Simulation summary

Crystal  Space group  System  Functional  Remark  Result
TlTaF6  Fm-3m  (110)-oriented surface, t_film = 10.0 Å  r²SCAN  -  ionization potential (IP) 8.23 eV
SrCu2Sn  R-3m  -  GGA-PBEsol  without LO-TO splitting  highest optical phonon frequency at Γ 206 1/cm
TiTa2W2Mo4  C2/m  (001)-oriented surface, t_film = 13.4 Å  GGA-PBEsol  -  work function Φ 4.69 eV
beta-Li3TaO4  -  Re on the Ta site, substituted fraction x = 1/4  GGA-PBEsol  -  cell spin magnetic moment 2 μ_B
SnSb2Te4  R-3m  Ir on the Sb site, substituted fraction x = 1/8  HSE  doubtful: it includes the strain energy of another functional's geometry  substitutional energy 0.09 eV
LaYCo2  Amm2  neutral Co antisite on the Y site, 28-atom simulation cell  GGA-PBEsol  -  average displacement of first-nearest-neighbor atoms away from the defect site -0.128 Å; greatest distance moved by any host atom 0.519 Å
Y4Zn3In  R-3m  Pb substituting for In, 1 in 4  HSE  -  substitutional energy -0.06 eV
Li2TlAsS4  I-42m  (100)-oriented surface, t_film = 9.9 Å  GGA-PBEsol  -  calculated minimum direct energy gap 1.743 eV
Cu3AsS4  P-43m  V substituting for As, 1 in 4  TM  doubtful: the average over energy may be far from the value at the Fermi level itself, and can even change the other way  DOS near EF (about ±0.4 eV) 0.373 states/eV per atom
HfSiC2  Pmc21  (010)-oriented surface, t_film = 12.4 Å  GW (G₀W₀@r²SCAN)  -  calculated minimum direct energy gap 1.092 eV
powellite (CaMoO4)  -  (001)-oriented surface, t_film = 8.5 Å  r²SCAN  -  mean distance to the closest neighbouring atom 1.877 Å; vertical distance between the film's topmost and bottommost nuclei 7.549 Å; minimum distance between any two atoms 1.753 Å
BaSn2O3  Imma  -  r²SCAN  -  formation energy from the elements -1.99 eV/atom
Mg2CuAs2O8  P-1  neutral Cu antisite on the As site, 26-atom simulation cell  r²SCAN  -  cell spin magnetic moment 4 μ_B; largest on-site spin moment 1.030 μ_B
TiNb2Ru3  P-3m1  (11-20) surface, 8.8 Å film  PET-OMAD-S (machine-learned potential)  -  surface energy 2.11 J m⁻²
MgTl2ZnF6  Fm-3m  Au substituting for Zn, 1 in 4  HSE  -  calculated maximum bandgap in the neighbourhood of the Fermi energy 2.382 eV; calculated E_gap (HOMO-LUMO) 2.141 eV; cell spin magnetic moment 1 μ_B; largest on-site spin moment 0.744 μ_B
Sc2Cu2Zn  P4/mbm  (100)-oriented surface, t_film = 3.5 Å  r²SCAN  -  surface energy 1.51 J m⁻²
Cd3S2Te  P3m1  (11-20)-oriented surface, t_film = 6.4 Å  HISS+SOC  -  calculated minimum direct energy gap 2.619 eV
CoNi3  Imm2  -  HSE  doubtful: it includes the strain energy of another functional's geometry  formation energy from the elements 0.00 eV/atom
In3Ga5Te4Se4  Pm  As on the Se site (site 4 of 4), substituted fraction x = 1/8  r²SCAN+D3(BJ)  -  a-axis lattice constant 7.003 Å; unit-cell parameter b 4.028 Å; c-axis lattice parameter 16.64 Å; average distance from the dopant site to its 3 nearest neighbors 2.504 Å; change in average atomic volume -0.913 %
Rh12CoNi3  P4/mmm  Ir on the Rh site (site 1 of 5), 8.33% Ir substitution  HSE12s  -  DOS near EF (about ±0.4 eV) 0.597 states/eV per atom; spin polarization P close to the Fermi level -28.27 %; largest on-site spin moment 2.626 μ_B
ScAuAgGa  F-43m  (110) surface, 4.6 Å film  HSE  doubtful: it includes the strain energy of another functional's geometry  surface energy 1.01 J m⁻²
Y5InAl4  P4/mmm  -  r²SCAN  -  average volume per atom 24.0 Å3/atom
Ruddlesden-Popper Ba2SnO4  -  C on the O site (next to 1 Sn), 12.5% C substitution  HSE  -  calculated maximum bandgap in the neighbourhood of the Fermi energy 1.710 eV; calculated E_gap (HOMO-LUMO) 1.710 eV; cell spin magnetic moment 2 μ_B; largest on-site spin moment 1.210 μ_B
Li3PSe4  I-42m  -  HSE  -  50th-percentile optical transition energy 7.526 eV